- GaN(0001) with three Cl for every four top Ga atoms, ligand transfer Cl* + HCOOH → HCOO* + HCl, which hands HCOO to a top Ga atom (originally bonded to 3 N and 2 Cl), 1.05 nm² cell: HSE06-D3(BJ)//r²SCAN+rVV10 (remark: not checked against measurements; includes a rearrangement after desorption; other bonds change too; the polar slab has an unscreened field; the product has a lower form) desorption energy (E$_{des}$) of the gas-phase product 0.05 eV
- amorphous Si$_{2}$N$_{2}$O surface bearing 1.7 NH$_{2}$ groups, 3.4 OH groups and 3.4 NH groups per square nanometer, etch step (*N)(*O)2SiF + HF(g) + H2O(g) → (*N)(*O)SiF2 + *OH + H2O(g) (HF breaking the Si-O back bond, with H2O as the proton's relay), at the Si that starts bonded to F at 1.59, O at 1.62, O at 1.62 and N at 1.70 Å, whose 1.62 Å bond breaks, 1.18 nm² cell: RPBE//r²SCAN+rVV10 (remark: not checked against measurements; a better way to the gas may need less; its edge-sharing tetrahedra may be unusually reactive; one patch of a glass that a learned potential made; one site of one small amorphous model; the surface is metastable, as it has a lower form) desorption energy of the gas-phase product 0.27 eV
- hydroxylated α-cristobalite SiO$_{2}$(101) (4.9 OH/nm², single silanols), etch step (*O)3SiF + HCl(g) + NH3(g) → (*O)2SiClF + *OH + NH3(g) (HCl breaking the Si-O back bond, with NH3 as the proton's relay), 1.63 nm² cell: RPBE//r²SCAN+rVV10 (remark: not checked against measurements; a better way to the gas may need less; the product is barely a minimum) desorption energy of the gas-phase product 0.06 eV
- MgCl$_{2}$(10$\bar{1}$4) surface, ligand transfer Cl* + SiI(CH3)3 → I* + SiCl(CH3)3, which hands I to a top Mg atom (originally bonded to 5 Cl), 1.56 nm² cell: r²SCAN+rVV10 (remark: not checked against measurements; includes a rearrangement after desorption) desorption energy (E$_{des}$) of the gas-phase product -0.01 eV
- H-precovered AlN(0001), reaction site excepted, reaction OH* + H* → O* + H2(g) (elimination from an adsorbed fragment; the group's H leaves with the other site's H, and its O atom bonds to that site) at two neighbouring top atoms (Al-OH and Al-H), H on three top atoms in four, 1.00 nm² cell: ωB97M-V//r²SCAN+rVV10 (remark: not checked against measurements; the surface rearranged as it relaxed) E$_{des}$ of the gaseous product 0.18 eV
- hydroxylated bixbyite In$_{2}$O$_{3}$(111) with 3.4 bridging OH per nm², etch step *In + *OH + HBr(g) → *In-Br + H2O(g) (HBr turning OH into H2O), 1.78 nm² cell: HSE06-D3(BJ)//r²SCAN+rVV10 (remark: not checked against measurements; a better way to the gas may need less) desorption energy of the gas-phase product 0.97 eV
- Si0.5Ge0.5(100), with OH on each dimer's Si and H on its Ge, on alternate sides of the row, etch step (*GeH)(*Si)2Si(OH) + HF(g) + H2O(g) → (*GeH)(*Si)SiF(OH) + *SiH + H2O(g) (HF breaking the Si-Si back bond, with H2O as the proton's relay), at the Si that starts bonded to O at 1.66, Si at 2.35, Si at 2.36 and Ge at 2.47 Å, whose 2.35 Å bond breaks, 1.22 nm² cell: HSE06-D3(BJ)//r²SCAN+rVV10 (remark: not checked against measurements; a better way to the gas may need less; one random arrangement of the alloy; other bonds change too) desorption energy of the gas-phase product 0.43 eV
- I-covered Ti(0001) (3.4 I atoms per nm² on the terrace), etch step *TiI3 + *I → TiI4(g) (the Ti is an adatom, and takes I from the terrace), 1.19 nm² cell: RPBE//r²SCAN+rVV10 (remark: not checked against measurements; its electronic state is in doubt; other bonds change too; r2SCAN+rVV10's magnetism here may be an artefact; the reference surface isn't in its lowest form) desorption energy (E$_{des}$) of the gas-phase product 3.57 eV
- Si(111) with one F on each top Si atom, etch step (*Si)3Si• + PF5(g) → (*Si)3SiF + PF4(g) (the dangling bond taking F from PF5), 1.15 nm² cell: HSE06-D3(BJ)//r²SCAN+rVV10 (remark: not checked against measurements) desorption energy (E$_{des}$) of the gas-phase product 0.19 eV
- F-covered Co(0001) (1.2 F atoms per nm² on the terrace), etch step *CoF + *F → CoF2(g) (the Co is an adatom, and takes F from the terrace), 0.84 nm² cell: RPBE//r²SCAN+rVV10 (remark: not checked against measurements; its electronic state is in doubt; the open-shell product is less sure; the product is barely a minimum) desorption energy (E$_{des}$) of the gas-phase product 1.35 eV
- H-covered GaN(0001), with one Sc atom in the nearest like top site that isn't bonded to the site, reaction H* + H* → H2(g) (recombinative desorption) at two neighbouring top atoms (Ga-H and Ga-H), H on three top atoms in four, 1.05 nm² cell: rev-vdW-DF2//r²SCAN+rVV10 (remark: not checked against measurements; includes a rearrangement after desorption) E$_{des}$ of the gaseous product -0.82 eV
- β-Si$_{3}$N$_{4}$(0001) terminated with 6.0 NH$_{2}$ and 6.0 NH groups per nm², reaction N-H* + TiCp(NMe2)3 → N-Ti(C5H5)(NMe2)2* + HNMe2 (first ligand exchange), 1.50 nm² cell: HSE06-D3(BJ)//r²SCAN+rVV10 with a ωB97M-V cluster correction (remark: not checked against measurements; includes a rearrangement after desorption) desorption energy E$_{des}$ of the gaseous product -0.69 eV